Simulation summary

When ordered Na0.75Li0.25AgF2 [C2/m] is calculated with r2SCAN meta-GGA, the me* at 13° from the ab-plane normal is 0.62 mₑ, the electron mass parallel to the b-axis is 0.63 mₑ and the me* at 13° from a is 0.67 mₑ. When Np2RhLi3Se6 [C2/m] is calculated with r2SCAN meta-GGA, the electron m* at 2° relative to [101] is 0.66 mₑ, the electron m* at 3° relative to [10−1] is 0.73 mₑ and the electron mass parallel to the b-axis is 1.0 mₑ. When MoCu2KCl8 [P-1] is calculated with r2SCAN+U+rVV10, the electron mass parallel to the b-axis is 1.7 mₑ, the me* at 7° from the ab-plane normal is 9.1 mₑ and the electron mass in a direction 2° away from the perpendicular to the b–c plane is 13 mₑ. When vanadium tetrafluoride (VF4) [Pnnm] is calculated with r2SCAN+U+rVV10, the me*[001] is 3.1 mₑ. When AgNaCO3 [C2/c] is calculated with r2SCAN meta-GGA, the electron mass in a direction 7° away from the perpendicular to the b–c plane is 1.1 mₑ, the electron effective mass me* at 7° from c is 2.6 mₑ and the electron mass parallel to the b-axis is 2.7 mₑ. We ran r2SCAN meta-GGA on TcK5O4F2 [Amm2] and found that its electron mass parallel to the b-axis is 1.0 mₑ, its electron mass parallel to the a-axis is 1.1 mₑ and its me*[001] is 1.6 mₑ. We ran r2SCAN+rVV10 on C14H12ClN3OS [P-1] and found that its electron m* at 5° relative to [110] is 1.7 mₑ, its me* at 5° from the ab-plane normal is 3.0 mₑ and its electron m* at 7° relative to [1−10] is 19 mₑ. When BaAgAuGeSe4 [C2] is calculated with r2SCAN+rVV10, the electron mass parallel to the b-axis is 0.42 mₑ, the electron effective mass me* at 17° from c is 0.51 mₑ and the electron mass in a direction 17° away from the perpendicular to the b–c plane is 0.76 mₑ. We ran r2SCAN meta-GGA on CuAsO4 [I41md] and found that its effective mass of electrons in the (001) plane is 0.37 mₑ and its me*[001] is 2.5 mₑ. We ran r2SCAN+rVV10 on C12H8F6O3 [P-1] and found that its electron mass parallel to the a-axis is 1.8 mₑ and its effective mass of electrons (8° from the normal to the a–c plane) is 38 mₑ. When SnRh2Tl2S6 [P-31m] is calculated with r2SCAN meta-GGA, the effective mass of electrons in the (001) plane is 0.39 mₑ and the me*[001] is 0.31 mₑ. We ran r2SCAN meta-GGA on CsSeO3F [P21/c] and found that its me* at 7° from a is 0.69 mₑ and its effective electron mass m*e (⊥ to that direction) is 0.77 mₑ. When C36H34N4O4 [P-1] is calculated with r2SCAN+rVV10, the electron mass in a direction 9° away from the perpendicular to the b–c plane is 18 mₑ and the me* at 7° from b is 41 mₑ. When SrRbBr2Cl [Cmcm] is calculated with r2SCAN+rVV10, the electron mass parallel to the a-axis is 0.34 mₑ, the electron mass parallel to the b-axis is 0.46 mₑ and the me*[001] is 0.49 mₑ. We ran r2SCAN meta-GGA on chromium dinitride (CrN2) [P-6m2] and found that its effective mass of electrons in the (001) plane is 1.0 mₑ and its me*[001] is 1.8 mₑ. When ErOCl [R-3m] is calculated with r2SCAN+rVV10, the effective mass of electrons in the (001) plane is 0.85 mₑ. We ran r2SCAN+rVV10 on C8H8F4I2N2 [P21/c] and found that its electron effective mass me* at 9° from c is 5.6 mₑ, its electron mass parallel to the b-axis is 8.6 mₑ and its electron mass in a direction 9° away from the perpendicular to the b–c plane is 31 mₑ. We ran r2SCAN+rVV10 on Cd3Gd2Ba4S10 [Cmc21] and found that its electron mass parallel to the a-axis is 0.37 mₑ, its me*[001] is 0.56 mₑ and its electron mass parallel to the b-axis is 1.2 mₑ. When MoCa2SrO6 [P21/c] is calculated with r2SCAN meta-GGA, the me* at 10° from a is 1.1 mₑ, the electron mass parallel to the b-axis is 1.3 mₑ and the me* at 10° from the ab-plane normal is 2.3 mₑ. When ordered Cd0.5Zn0.5NiF4 [Cmmm] is calculated with r2SCAN+U, the me*[001] is 0.47 mₑ, the electron mass parallel to the b-axis is 0.50 mₑ and the electron mass parallel to the a-axis is 0.50 mₑ. We ran r2SCAN meta-GGA on jamesonite (FePb4Sb6S14) and found that its electron mass parallel to the a-axis is 0.26 mₑ, its electron mass parallel to the b-axis is 2.5 mₑ and its electron effective mass perpendicular to the ab plane is 8.7 mₑ. When CaCm2S4 [I-42d] is calculated with r2SCAN meta-GGA, the effective mass of electrons in the (001) plane is 0.99 mₑ and the me*[001] is 1.2 mₑ. When HgMg2Se3 [Cc] is calculated with r2SCAN+rVV10, the me* at 30° from the ab-plane normal is 0.18 mₑ, the electron mass parallel to the b-axis is 0.20 mₑ and the me* at 30° from a is 0.20 mₑ. We ran r2SCAN+U on CrFeRb2F6 [I4/mmm] and found that its effective mass of electrons in the (001) plane is 2.4 mₑ and its me*[001] is 43 mₑ. We ran r2SCAN meta-GGA on BaCd(SeO3)2 [Pnma] and found that its electron mass parallel to the b-axis is 1.4 mₑ, its me*[001] is 2.8 mₑ and its electron mass parallel to the a-axis is 3.2 mₑ. When TlRbB2Cl8 [P-3] is calculated with r2SCAN+rVV10, the effective mass of electrons in the (001) plane is 1.4 mₑ and the me*[001] is 1.4 mₑ. We ran r2SCAN meta-GGA on LiYbC2N4 [Pbcn] and found that its electron mass parallel to the a-axis is 3.5 mₑ, its electron mass parallel to the b-axis is 13 mₑ and its me*[001] is 35 mₑ. When VPS4 [C2/m] is calculated with r2SCAN+rVV10, the electron mass parallel to the a-axis is 4.1 mₑ, the electron mass parallel to the b-axis is 7.0 mₑ and the me*[001] is 39 mₑ. We ran r2SCAN meta-GGA on sodium molybdate (Na2MoO4) [Fddd] and found that its electron mass parallel to the b-axis is 1.8 mₑ, its electron mass parallel to the a-axis is 2.2 mₑ and its me*[001] is 4.5 mₑ. We ran r2SCAN+rVV10 on C7H14O6P2 [C2/c] and found that its me* at 14° from the ab-plane normal is 0.75 mₑ, its me* at 14° from a is 1.4 mₑ and its electron mass parallel to the b-axis is 1.7 mₑ. We ran r2SCAN meta-GGA on ScCdCsF6 [Imma] and found that its electron mass parallel to the a-axis is 0.57 mₑ, its me*[001] is 0.63 mₑ and its electron mass parallel to the b-axis is 0.70 mₑ. We ran r2SCAN+rVV10 on MnNa2KS4 [I-42m] and found that its effective mass of electrons in the (001) plane is 2.2 mₑ and its me*[001] is 4.2 mₑ.